DFT results

CaPd5In2 (I4/mmm, #139) by r²SCAN → ε2^inter(0.5 eV) 58, ε2^inter(0.75 eV) 40, ε2^inter(1 eV) 26, ε2^inter(1.25 eV) 21, ε2^inter(1.5 eV) 18, ε2^inter(2 eV) 14
cubic Laves phase PuPt2 by r²SCAN → average Bader charge of Pu 1.40 e, average Bader charge of Pt -0.70 e
SrRuIrSn2 (P4/nmm, #129), 99Ru Mössbauer spectrum by r²SCAN → Ru isomer shift δ (vs. Ru metal) -0.58 mm/s, quadrupolar coupling constant at the Ru nucleus 0.44 mm/s, ruthenium electric field gradient (Vzz) 5.67 ×10²¹ V/m², ηQ(Ru) 0.00
Y12SnSi4S28 (P1) by r²SCAN → effective mass of electrons 3.40 m_e
K2GeSe4 (P21/c, #14) by r²SCAN+rVV10 → cell volume per atom 29.7 Å³ per atom
SrV2(PO4)2·2H2O (C2/m, #12) by r²SCAN+U shifted to the HSE06 gap → n∞ 1.72, ε∞ 2.96, refractive index at a wavelength of 589 nm 1.74, zero-frequency electronic birefringence Δn(0) 0.025, optical birefringence at 589 nm 0.032, Abbe no. 54
MgAl6O10 (Cm, #8) by r²SCAN shifted to the HSE06 gap → n∞ 1.68, ε∞ 2.82, refractive index at a wavelength of 589 nm 1.69, zero-frequency electronic birefringence Δn(0) 0.004, optical birefringence at 589 nm 0.004, Abbe no. 80; vs observed: MgAl6O10 (spinel, Fd-3m): refractive index 1.7266 (at 589 nm, synthetic, MgO.3Al2O3)
MgNi2PdN (P4/mmm, #123) by r²SCAN → average Bader charge of Mg 1.66 e, average Bader charge of Ni 0.37 e, average Bader charge of Pd -0.91 e, average Bader charge of N -1.48 e
CaRhSbO6 (P-31c, #163) by HSE → computed Eg^dir 1.23 eV
RbSb2(C2O4)F5 (P212121, #19), 121Sb Mössbauer spectrum by r²SCAN → ⟨δ⟩ relative to InSb -6.65 mm/s
KSr3Br7 (Cmcm, #63) by r²SCAN+rVV10 → effective hole mass parallel to b 0.55 m_e, m*h,∥c 4.7 m_e, hole eff. mass (a direction) 5.5 m_e
Y2Pt3Al9 (C2/c, #15) by r²SCAN → C44 79.5 GPa, C55 80.6 GPa, C66 88.5 GPa, C15 4.1 GPa, C25 -2.1 GPa, C35 5.6 GPa
La2NiAl10 (I4/mmm, #139) by r²SCAN → average Bader charge of La 1.33 e, average Bader charge of Ni -2.87 e
CsClO2 (Cmcm, #63) by r²SCAN shifted to the HSE06 gap → E_onset (direct absorption, α = 1/μm) 4.92 eV, computed absorption onset energy minus bandgap 0.76 eV, E_onset (direct absorption, α = 10/μm) 6.81 eV, linear absorption coefficient (direct transitions, 589 nm) 0.00 per μm, ideal solar cell efficiency η (thickness L = 0.5 μm, direct absorption) 0.0 %
YNi4Al (Cmmm, #65) by r²SCAN → dNN(Ni–Al) 2.44 Å, dNN(Y–Ni) 2.78 Å
Cs3TiBr7 (P4/mbm, #127) by r²SCAN+rVV10 → number of electrons in occupied 5p states per Cs atom 6.0, centroid of the occupied Cs 5p PDOS (E_VBM = 0) -6.74 eV, number of electrons in occupied 3d states per Ti atom 2.5, number of electrons in occupied 4p states per Br atom 5.5, centroid of the occupied Br 4p PDOS (E_VBM = 0) -1.45 eV
K4PuO4 (P-1, #2) by r²SCAN+rVV10 → interstitial electron count per f.u. 0.41
Ca3Pd3Pt (Cmcm, #63) by r²SCAN → N(EF) 0.42 per eV per atom
Tl4Ce3YS8 (R-3m, #166) by r²SCAN+rVV10 → absolute difference between majority- and minority-spin VBM energies 1.04 eV, fully spin-polarised energy range at the bottom of the conduction band 0.26 eV
YBiS3 (P21/m) by r²SCAN+rVV10 shifted to the HSE06 gap → 589 nm refractive index for polarization 13° off the c-axis 2.77, real part of the refractive index at 589 nm with the electric field 12° off the a axis 3.07, b-axis refractive index at 589 nm 3.08
RuTa2(P2O7)3 (P21/c, #14) by r²SCAN + SOC → spin splitting of the valence band 0.00 meV, spin-splitting parameter α of the valence band 0.00 eV Å, conduction-electron spin splitting 0.00 meV, spin-splitting strength α in the conduction band 0.00 eV Å
CsNpF5 (C2/c, #15) by r²SCAN shifted to the HSE06 gap → refractive index n in the crystallographic c direction at λ = 589 nm 1.37, b-axis refractive index at 589 nm 1.41, refractive index along a* (λ = 589 nm) 1.41
NbTe3 (Cmcm, #63) by r²SCAN+rVV10 → average Bader charge of Nb 1.29 e, average Bader charge of Te -0.43 e
CrSnO4 (I-4m2, #119) by r²SCAN+U → volume magnetization μ0M 0.32 T, P(EF) 100 %
V2CrSi (Ama2, #40) by r²SCAN → number of electrons in occupied 3d states per V atom 4.0, vanadium 3d band centre (filled states only, Fermi level at zero) -1.66 eV, number of electrons in occupied 3d states per Cr atom 5.3, chromium 3d band centre (filled states only, Fermi level at zero) -1.67 eV, number of electrons in occupied 3p states per Si atom 3.1, silicon 3p band centre (filled states only, Fermi level at zero) -3.65 eV
BaAuSb (P63/mmc, #194) by r²SCAN+rVV10 → computed fundamental gap including spin–orbit effects 0.00 eV
SrV(PO4)2 (P-1) by r²SCAN+U → me* at 3° from [110] 21 m_e
CaFeCoC2 (I-4m2, #119) by r²SCAN → ε2^inter(3 eV) 8.9, ε2^inter(5 eV) 9.1
K2SrTh2Mo6O24 (P-1) by r²SCAN → strontium electric field gradient (Vzz) 2.59 ×10²¹ V/m², ηQ(Sr) 0.79, Sr NQCC (absolute value) 19.1 MHz, Sr NQR frequency ν_NQR (highest line) 3.02 MHz
Na2LiIrBr6 (R3) by HSE → computed band gap Eg 3.42 eV
Ag6InSb (Pmm2, #25) by r²SCAN → small-sphere absorption in water over the 400–700 nm range 16 μm²/μm³, small-sphere absorption in water over the 700–1350 nm range 4.3 μm²/μm³
Ho2CF2 (P-3m1, #164) by r²SCAN → number of electrons in occupied 5d states per Ho atom 1.6, centroid of the occupied Ho 5d PDOS (E_VBM = 0) -3.12 eV, number of electrons in occupied 2p states per C atom 3.5, centroid of the occupied C 2p PDOS (E_VBM = 0) -0.74 eV, number of electrons in occupied 2p states per F atom 5.5, centroid of the occupied F 2p PDOS (E_VBM = 0) -6.83 eV